Within r²SCAN on r²SCAN+rVV10 geometries, N-substituted 2H-MoTe$_{2}$ (P63/mmc, 1.56% of Te replaced, N_N = 4.1×10²⁰ cm⁻³) (bulk layered material, ordered neutral dopants, lattice constants fixed at pristine r2SCAN+rVV10 values, SOC neglected) (remark: not checked against measurements; its carriers are neither clearly free nor bound; the valence band edge is ill-defined) is found to have a calculated average majority-spin in-gap impurity band energy relative to the VBM of 0.10 eV, a calculated E$_{bottom}$(in-gap impurity band, majority spin) − E$_{V}$ of 0.07 eV, a calculated height of the majority-spin in-gap dopant band top above the VB edge of 0.14 eV, an in-gap impurity band filling (majority spin) of 94 %, a weight of the majority-spin in-gap impurity states on the N site of 7 % and a weight of the majority-spin in-gap impurity band on the neighbors of N of 13 %.
Within rev-vdW-DF2, a single Mg impurity on a lattice site in the uppermost plane of the stepped (211) surface of Rh is found to have a vertical position of Mg above the clean surface's outermost atoms of 0.25 angstrom, a deviation of the magnesium atom from the regular lattice position of 0.26 angstrom, a distance between Mg and the closest Rh atom of 2.76 angstrom, a partial charge on Mg from Bader analysis of 1.37 e and a largest host-lattice atomic displacement u$_{max}$ of 0.08 angstrom.
Within PBEsol at r²SCAN's lattice, Si on C's site next to Si on C's site in 4H-SiC (space group P63mc) (4H polytype, charge +1, Cs symmetry, local vibrational mode: the highest of 3, in a phonon gap) (remark: its lab check passed, but had no case like this) is found to have a harmonic vibrational frequency of 658 1/cm.
the gas-phase ligand exchange CuCl + Si(CH3)3(N(CH3)2) → Cu(N(CH3)2) + SiCl(CH3)3 was studied in collision-limit rate theory on r²SCAN-D4//ωB97X-D3(BJ) (remark: not checked against measurements; no saddle was found, and the real rate may be far lower; the pair may be trapped as a complex), where its upper bound on log10(k$_{∞}$/cm³ molecule⁻¹ s⁻¹) at 100 °C equals -18.7, its upper bound on log10(k$_{∞}$/cm³ molecule⁻¹ s⁻¹) at 200 °C equals -16.5, its upper bound on log10(k$_{∞}$/cm³ molecule⁻¹ s⁻¹) at 300 °C equals -15.1 and its upper bound on log10(k$_{∞}$/cm³ molecule⁻¹ s⁻¹) at 400 °C equals -14.0.
Within transition-state theory on r²SCAN+rVV10, the reaction O-Si(NCO)3* + NH3 → O-Si(NCO)2(NH2)* + HNCO (co-reactant's ligand exchange; following O-H* + Si(NCO)4 → O-Si(NCO)3* + HNCO; the grafted Si is bonded to one O of the surface) on SiO$_{2}$(101) (α-cristobalite, 4.9 single silanols/nm²) (1.63 nm² supercell) (remark: this method missed its lab check on barriers; other bonds change too; the reference surface relaxed to a lower form) is found to have a log10 of the gas-surface reaction rate per available site (s⁻¹) at a reactant partial pressure of 1 Torr and 100 °C of -3.0, a log10 of the gas-surface reaction rate per available site (s⁻¹) at a reactant partial pressure of 1 Torr and 200 °C of -2.0, a log10 of the gas-surface reaction rate per available site (s⁻¹) at a reactant partial pressure of 1 Torr and 300 °C of -1.3, a log10 of the gas-surface reaction rate per available site (s⁻¹) at a reactant partial pressure of 1 Torr and 400 °C of -0.8, a common logarithm of the rate coefficient in s⁻¹ for reaction from the adsorbed state at T = 100 °C of 0.1 and a common logarithm of the rate coefficient in s⁻¹ for reaction from the adsorbed state at T = 200 °C of 2.9.
Within CCSD(T)//ωB97X-D3(BJ), WF$_{4}$Cl⁻ formation by electron attachment to gas-phase WF$_{4}$Cl$_{2}$ with loss of a neutral chlorine atom (remark: not checked against measurements; a large triples correction) is found to have a thermochemical onset at 0 K of 0.20 eV.
A Ga atom (bonded to 4 O; 3.57 Å from the defect) at interstitial H (charge -1; as a hydroxyl; nearest metals Ga at 2.4 Å, Ga at 2.6 Å, Zn at 2.7 Å, Ga at 3.0 Å and Ga at 3.2 Å) in a-Ga-Zn-O (cation ratio Ga:Zn = 5:1) was studied in r2SCAN meta-GGA (remark: not checked against measurements; a learned potential made the glass; metals trap two of the electrons; includes a lasting rearrangement of the glass; without the cell's charged background, about 0.2 eV higher per unit of positive charge; with the core hole its sign may differ), where its initial-state ΔBE(Ga 1s) vs. the Ga mean in the defect-free film equals -0.14 eV and its Ga 1s BE shift (initial state only, same atom, defective minus pristine) equals -0.01 eV.
The (100) surface of N2 O1 Si2 (space group Cmc2$_{1}$) (sinoite structure, axes c < b < a, 17.8 Å slab, a cut that shares one atomic plane's atoms between the two sides, with O outermost on both sides, reconstructed in a cell of 7.33 × 7.33 Å at 97°, on one of the slab's two faces, for the Si atom 1.10 Å below the outermost atom) was studied in r2SCAN meta-GGA (remark: may depend on the slab's thickness; the clean faces are a reconstruction, which may need heat to form; the slab may have begun to change phase, so it may depend on the thickness), where its Bader effective charge Q equals 3.09 e and its nearest Si–O separation equals 1.707 angstrom.
the aqueous cleavage of the Si-O bond of Si(OSiH3)2(CH3)-OSiH3 (a cluster model of a low-k organosilicate) by HF with H3O⁺ (3 further explicit waters, etchant at 1 mol/L, its parts already together, associative path) was studied in ωB97M-V/SMD//B3LYP-D4 (remark: this method missed its lab check), where its reactant-complex free energy at 25 °C, referenced to the free reactants equals 32.6 kJ/mol, its ΔG(separated reactants → TS1) for Si-F formation with 2 H transfers at 25 °C equals 85.3 kJ/mol, its G(first intermediate, adduct) − G(separated reactants) at 25 °C equals 83.6 kJ/mol, its free energy of intermediate 2 (an adduct) with respect to the isolated reactants at 25 °C equals 56.3 kJ/mol and its ΔG of the product complex vs. separated reactants (25 °C) equals 21.7 kJ/mol.
Within BEEF-vdW on rescaled rev-vdW-DF2 geometries, substitutional Ag on one Al site 2.9 Å below the Al-terminated NiAl(100) surface (remark: the same calculation in rev-vdW-DF2 missed its lab check on pure metals; the clean slab may be magnetic) is found to have a substitution energy of Ag for Al relative to bulk Ag and bulk Al of 1.44 eV.
InAs (space group F-43m) (in shear on (111) along [-1-12], other stresses relaxed) was studied in r2SCAN meta-GGA, where its elastic strain energy per atom at a shear strain of 1.4% equals 0.4 meV atom⁻¹, its elastic strain energy per atom at a shear strain of 3.5% equals 2.5 meV atom⁻¹, its elastic strain energy per atom at a shear strain of 7% equals 10.4 meV atom⁻¹, its elastic strain energy per atom at a shear strain of 10.5% equals 24.2 meV atom⁻¹, its elastic strain energy per atom at a shear strain of 14% equals 44.1 meV atom⁻¹ and its elastic strain energy per atom at a shear strain of 17.5% equals 70.4 meV atom⁻¹.
Within TASK on r²SCAN+rVV10 geometries, P-substituted 2H-WSe$_{2}$ (P63/mmc, 1% of Se replaced, N_P = 3.2×10²⁰ cm⁻³) (bulk layered material, ordered neutral dopants, lattice constants fixed at pristine r2SCAN+rVV10 values, SOC neglected) (remark: the same calculation in HSE06 missed its lab check; the mass is rough, as the band is strongly mixed; the sampled k-points may miss some valleys) is found to have a hole effective mass from the plasma frequency of 0.910 mₑ and an intraband plasma frequency of 0.699 eV.
the reaction SiH3Cl* → SiH3* + Cl* on Si-terminated NbSi2(10-12) precovered with 7.8 CH3 per nm² (1.53 nm² cell) was studied in RPBE//rev-vdW-DF2 (remark: the surface itself rearranges; the layer rearranges into a higher form than its reference, and a lower one may exist; the barrier may be too high, as the path starts above the reactants' lowest state; may include a further rebuilding of the surface; the barrier may be too low, as DFT didn't follow the whole path; the reactant is unbound in this method, so this means little), where its activation barrier relative to the adsorbed reactant equals 1.01 eV.
The Sc$_{\mathrm{Mg}}$-Na$_{\mathrm{Mg}}$ complex in rock-salt MgO (lowest-energy configuration for each charge state) was studied in DD-r²SCAN (remark: not checked against measurements), where its V$_{rel}$ (q = 0) equals 8.4 Å^3, its lower bound over defect orientations of the formation energy change per unit tensile biaxial strain in the (001) plane, defect charge 0 equals -136 meV/%, its upper bound over defect orientations of the formation energy change per unit tensile biaxial strain in the (001) plane, defect charge 0 equals -126 meV/%, its strain sensitivity of the defect formation energy under [110] uniaxial tensile stress, signed minimum over orientations (q = 0) equals -64 meV/% and its strain derivative of the defect formation energy for uniaxial stress along [110] (tensile strain positive), charge state 0, maximum over defect orientations equals -59 meV/%.
H$_{2}$O* on hfac-precovered Ru(0001) (1.3 hfac/nm²) (1.59 nm² cell, hfac: hexafluoroacetylacetonate) was studied in optB88-vdW//rev-vdW-DF2 (remark: the same calculation in rev-vdW-DF2 missed its lab check on clean surfaces; the clean surface's cell may differ in width), where its change in adsorption energy relative to the clean surface (positive = weaker binding) equals -0.59 eV.
The recoil ejection of F from the surface of reconstructed clean m-HfO$_{2}$(001) surface, subsequently with O exchanged for 2 F (8.5 per nm²) (single trajectory, F bonded to 3 Hf atoms of the slab and 2.54 Å lower than the highest atom, given 16.88 eV of kinetic energy along the outward normal, 1.06 nm² supercell, T = 0 K) was studied in r²SCAN molecular dynamics, where its increase in potential energy at t = 4.15 fs equals 0.68 eV, its increase in potential energy at t = 8.45 fs equals 2.76 eV, its increase in potential energy at t = 12.41 fs equals 5.73 eV, its increase in potential energy at t = 18.17 fs equals 6.42 eV, its increase in potential energy at t = 26.01 fs equals 6.31 eV and its increase in potential energy at t = 34.91 fs equals 8.13 eV.
Within r²SCAN ΔSCF on HSE06 geometries, an In atom (bonded to 5 O at 2.04 to 2.46 Å; 2.9 Å from the defect's centre; 1.0 Å into the amorphous InGaZnO4 from the interface) at an O vacancy with added H (charge +3; 1.6 Å into the amorphous InGaZnO4 from the interface) in a stack of bilayer of a-Al$_{2}$O$_{3}$ on top of a-InGaZnO$_{4}$ (remark: atoms' shifts narrowly missed their lab check; one small model of the interface; includes a wider rearrangement of the stack; an unsure alignment; atoms move off their sites; the passivant doesn't stay bonded at the defect) is found to have an In 3d binding energy shift relative to the average inside the defect-free amorphous InGaZnO$_{4}$ of 1.23 eV.
Within harmonic transition-state theory on r²SCAN+rVV10//rev-vdW-DF2, the reaction Cu(hfac)(vtms)* → Cu(vtms)* + hfac* on Al-terminated θ-CuAl2(001) precovered with 1.6 hfac per nm² (1.83 nm² cell, hfac: hexafluoroacetylacetonate, vtms: vinyltrimethylsilane, SiC5H12) (remark: the same calculation in rev-vdW-DF2 missed its lab check on clean surfaces' barriers; the surface itself rearranges; the layer rearranges into a higher form than its reference, and a lower one may exist; may be too fast, as any rise to the separated fragments isn't counted) is found to have a 200 °C forward rate constant, log10(k/s⁻¹) of 1.4, a 300 °C forward rate constant, log10(k/s⁻¹) of 3.5 and a 400 °C forward rate constant, log10(k/s⁻¹) of 4.9.
Within ωB97X-D3(BJ), the gas-phase abstraction Ta((CH3)3CN)(N(CH3)2)3 + OH → Ta((CH3)3CN)(CH3NCH2)(N(CH3)2)2 + H2O is found to have a d(C-H) for the reacting bond of reactant 1 of 1.10 angstrom, a MBO of the reacting C–H bond in reactant 1 of 0.95, a Ta partial charge in the first reactant (Hirshfeld scheme) of 0.67 e and a C Hirshfeld charge (reaction site, first reactant) of -0.07 e.
The Mn$_{\mathrm{Al}}$ defect in Al1 In1 P2 (space group P$\bar{4}$m2) was studied in r2SCAN meta-GGA, where its shortest Mn–P bond length, q = +1 equals 2.34 angstrom, its manganese displacement from the lattice site in the +1 charge state equals 0.08 angstrom, its shortest Mn–P bond length, q = 0 equals 2.38 angstrom, its manganese displacement from the lattice site in the 0 charge state equals 0.02 angstrom, its shortest Mn–P bond length, q = -1 equals 2.43 angstrom and its manganese displacement from the lattice site in the -1 charge state equals 0.01 angstrom.
The Si$_{\mathrm{La}}$-Ge$_{\mathrm{La}}$ complex in hexagonal La$_{2}$O$_{3}$ (charge -1, spin 1/2, about C1 symmetry, nucleus: Ge with 2 O at 1.91 to 1.95 Å, part of the defect and with the most spin) was studied in DD-PBE0 on HSE06 geometries (remark: this charge is never the stable one), where its ⁷³Ge quadrupolar coupling constant equals -49.4 MHz and its ∫(ρ↑ − ρ↓) dV over the atom's Voronoi cell equals 0.513 electrons.
Within RPBE//rev-vdW-DF2, the reaction Ti(N(CH3)2)2Cl2* → Ti(N(CH3)2)Cl2* + N(CH3)2* on Al-terminated γ-TiAl(110) precovered with 5.8 C2H5 per nm² (1.37 nm² cell) (remark: the surface itself rearranges; may include the slab's own magnetism; the layer rearranges into a higher form than its reference, and a lower one may exist; may include a further rebuilding of the surface; only an estimate, as no saddle converged; the reactant is unbound in this method, so this means little) is found to have an activation barrier relative to the adsorbed reactant of 4.55 eV.
Within r²SCAN+rVV10, antipolar orthorhombic (Pbca) ZrO2 with Sc on 12.5% of the cation sites and Mo on 6.25% of the cation sites (stress-free, one quasi-random Zr26Sc4Mo2O64 cell) (remark: not checked against measurements) is found to have an energy relative to the polar orthorhombic Pca2_1 phase of -3.9 meV per formula unit.
the reaction Ir(acac)3* → Ir(acac)2* + acac* on Ir(111) precovered with 3.1 C2H5 per nm² (1.61 nm² cell, acac: acetylacetonate) was studied in rev-vdW-DF2 (remark: this method missed its lab check on clean surfaces' barriers; DFT didn't follow the whole path), where its activation barrier relative to the adsorbed reactant equals 1.52 eV.
An ordered monolayer of the thiol C18H38S (R-SH → RS* + ½ H2, R = octadecyl) on adsorbate-free Cu(110) surface was studied in BEEF-vdW on rev-vdW-DF2 geometries (remark: not checked against measurements; without the metal adatoms that real thiolates bind; a thicker slab binds a little more weakly; a small difference, which magnifies errors), where its reaction energy ΔE$_{r}$ per molecule inserted into the monolayer (from 3.72 to 4.46 molecules/nm², negative if downhill) equals -0.6 eV and its reaction energy ΔE$_{r}$ per molecule inserted into the monolayer (from 4.46 to 5.58 molecules/nm², negative if downhill) equals -1.4 eV.
Within RPBE, Ga diffusion along the coincidence interface of Cu(111) with N-terminated WC-type TaN(0001) (matched at 4:3 surface cells, rotated by 30°, TaN strained by -0.6% and -0.6%) (remark: the same calculation in r2SCAN missed its lab check; an idealized interface) is found to have a sum of migration energy along [$\bar{1}$01] and any defect formation energy of 0.68 eV, a sum of migration energy along [1$\bar{2}$1] and any defect formation energy of 0.68 eV, a change in diffusion activation energy from bulk to boundary (direction of lowest activation energy) of -0.93 eV and a Q$_{gb}$,min − Q$_{bulk}$ + E$_{seg}$ of -1.00 eV.
polar orthorhombic ZrO$_{2}$ (space group 29) with cation-site La at 6.25% and compensating O vacancies on 1.56% of the O sublattice (+2% biaxially strained (001) film, disorder represented by a single Zr$_{30}$La$_{2}$O$_{63}$ SQS, concerted polarization flip via Pbcm as the oxygens pass between cations from one side of their plane to the other) was studied in r²SCAN+rVV10 (remark: not checked against measurements), where its ferroelectric switching barrier equals 134.6 meV per formula unit, its energy difference between the reversed and initial states at fixed dopant positions equals 6.4 meV per formula unit and its ½ΔP on switching, c-axis component equals 68.9 μC/cm².
Within RPBE on rescaled r²SCAN geometries, an extra Cl atom in amorphous Ta75Si25 (in one cell, at the highest saddle of the easiest endless path, with nearby atoms Ta 2.33, Ta 2.34, Ta 2.40, Ta 2.41, Ta 2.95 Å away, without zero-point energy) (remark: not checked against measurements; a most stable site has a host atom moved to another place, and a lower one may have been missed; for H in metallic glasses such barriers are mostly above the measured ones; a learned potential made the glass) is found to have a diffusion energy barrier of 2.07 eV.
Zn interstitial in a-GeO$_{2}$ (Fermi level at the middle of the band gap) was studied in r2SCAN meta-GGA (remark: not checked against measurements; a learned potential made the glass), where its equilibrium charge state equals 2 e.
Within r²SCAN + harmonic transition-state theory, He hopping between interstitial positions in Al2 Au1 (space group Fm$\bar{3}$m) (mechanism: He kicks out Al en route, gas: 1 bar He, dilute limit, no compound formed) (remark: not checked against measurements) is found to have a log10 P (permeability in atoms/m/s, T = 100 °C) of -29.7, a log10 P (permeability in atoms/m/s, T = 400 °C) of -8.9 and a log10 P (permeability in atoms/m/s, T = 800 °C) of 0.7.
Within r²SCAN+rVV10, the reaction Si-N + H2 → Si-H + H-N of one molecule with one Si-N bond in Si$_{4}$O$_{5}$N$_{2}$ in the amorphous state (initial state with the molecule adjacent, representative 1.71 Å bond, attacked Si with 1 O + 3 N neighbours, leaving N with 3 Si neighbours at 113° and 119° to the bond) (remark: a learned potential made the glass) is found to have a distance between the attacked Si and the leaving N of 1.71 angstrom, a Si···H separation of the attacked centre and the guest molecule's attacking atom of 3.85 angstrom, a d(H_attacking–H_transferred) of 0.74 angstrom and a distance between the leaving N and the transferred H of 3.47 angstrom.
Within r2SCAN meta-GGA, the Nb$_{\mathrm{Zr}}$-F$_{\mathrm{O}}$ complex in monoclinic ZrO$_{2}$ (space group P2$_{1}$/c) (lowest-energy configuration for each charge state) (remark: the pair may not be bound; not checked against measurements) is found to have a defect relaxation volume in charge state +2 at E$_{F}$ = E$_{VBM}$ of -4.6 Å^3, a relaxation volume for q = +2, E$_{F}$ at the CBM of -4.3 Å^3, a gradient of formation energy against tensile biaxial strain, (001) plane, charge +2, p-type limit (E$_{F}$ at VBM) of 118 meV/% and a first derivative of the defect formation energy with respect to tensile strain, [100] uniaxial stress, q = +2, Fermi level pinned at the top of the valence band of 95 meV/%.